Calculated properties

formula	symmetry	case	lab value	theory	remark	result
silver copper oxide (Ag3Cu4O8)	P-1	-	-	DFT (r2SCAN)	-	magnetic moment per atom 0.00 μ_B/atom
Ir2 Se3 Si3	R-3	-	-	r²SCAN+rVV10	-	bulk modulus 136 GPa
thallium yttrium oxide (TlYO2)	R-3m	(0001) surface	-	r²SCAN+rVV10	-	ionization potential (IP) 5.21 eV
lithium protactinium oxide (LiPaO3)	R-3m	-	-	r²SCAN+rVV10	-	bulk modulus 158 GPa
Ge1 Se1 U2	C2/c	-	-	r²SCAN+D4	-	mean atomic volume 25.3 Å³/atom
hcp Zn	P6_3/mmc	no spin	Zn (P63/mmc): cohesive energy = 31 kcal/mol (298 K); Zn (hcp, P63/mmc): density = 7100 kg/m³ (293 K)	DFT (r2SCAN)	-	density 7.55 g cm⁻³; E_coh per atom 1.46 eV atom⁻¹; density of states at the Fermi level 0.185 per eV per atom
calcium titanium oxide (Ca2TiO4)	Pbca	(111) surface	-	DFT (r2SCAN)	-	specific surface energy 1.15 J m⁻²
Os4Ir	I4/m	-	-	DFT (r2SCAN)	-	density 22.48 g cm⁻³; ΔE vs. competing phases 105 meV/atom; E_coh per atom 7.83 eV atom⁻¹; density of states at the Fermi level 0.71 per eV per atom
zirconium tungsten carbide (ZrWC2)	P6_3/mmc	(10-13) surface	-	DFT (r2SCAN)	-	specific surface energy 2.67 J m⁻²
D019 Fe3Sn	P63/mmc	-	-	DFT (r2SCAN)	-	density 8.38 g cm⁻³; ΔE vs. competing phases 64 meV/atom; E_coh per atom 4.25 eV atom⁻¹; density of states at the Fermi level 0.56 per eV per atom
hafnium zinc phosphide (HfZnP2)	P3m1	(01-13) surface	-	DFT (r2SCAN)	-	specific surface energy 0.89 J m⁻²
calcium lanthanum nickel oxide (CaLa2NiO6)	P2_1/c	-	-	hybrid DFT (HSE06)	-	computed minimum vertical gap between the valence and conduction bands 3.33 eV; computed electronic band gap E_g with SOC included 3.24 eV
actinium silver sulfide (Ac2AgS)	Cmcm	face: (0 1 0)	-	r²SCAN+rVV10	-	(010) surface energy (lowest-energy termination) 0.78 J m⁻²
sodium tantalum tungsten selenide (Na8Ta2WSe12)	Cc	(20-1) surface	-	r²SCAN+rVV10	-	specific surface energy 0.26 J m⁻²
Mo1 O12 P3 Sc1	R-3	(0001) surface	-	DFT (r2SCAN)	-	ionization potential (IP) 8.06 eV
Th2Ru2In intermetallic	P4/mbm	-	-	DFT-PBEsol	-	mean atomic volume 21.7 Å³/atom
B1 Ba1 Be1 Li1 O4	P31c	-	-	DFT (r2SCAN)	-	enthalpy of formation -2.82 eV atom⁻¹
Ag1 Cd1 Cu1 Se4 Si1	I-4	-	-	a fit to the RPA's screening (on r²SCAN's bands)	-	range-separation parameter 1.22 Å⁻¹
thallium titanium oxide (Tl8TiO6)	R-3	-	-	r²SCAN+rVV10	-	hydrogenic acceptor binding energy 7.6 meV; a_B* of a hydrogen-like acceptor 22.3 angstrom; hydrogenic donor binding energy 8.8 meV; orbit radius of a donor electron in the hydrogenic model 19.0 angstrom; static dielectric constant for point-charge screening 42.9
Ca8PtGe15O40	Cm	-	-	r²SCANh	-	computed electronic band gap E_g with SOC included 2.68 eV; density 5.40 g cm⁻³; ΔE vs. competing phases 23 meV/atom
cobalt iron nitride (Co2FeN3)	Imm2	-	-	DFT (r2SCAN)	-	shear modulus of elasticity 73 GPa; Young's modulus 193 GPa
Ge1 Hg1 Na2 S4	I-4	-	-	hybrid DFT (HSE06)	-	computed energy gap 2.94 eV
tin oxide (SnO2)	Pbca	-	-	hybrid DFT (HSE06)	-	magnetic moment per atom 0.00 μ_B/atom
ordered Mg0.5Zn0.5Te	P-4m2	-	-	a search for surface states (r²SCAN+rVV10)	may differ on a face or cut of like energy	computed part of the energy gap E_g taken up by surface states 0.00 eV; computed extension of filled surface states into the gap from the valence band edge 0.00 eV; computed extent of unoccupied surface states into the band gap 0.00 eV